{"formula": "(10-14)-oriented LaN2Zr surface", "sg": "R-3m", "xc": "PET-MAD (on structures that it relaxed, not DFT)", "MLIP activation barrier E_a for CH4 dissociation from the gas phase at MLIP-optimized geometries [eV]": 0.58, "activation energy for CH4* dissociation (ML potential energies and geometries) [eV]": 0.81}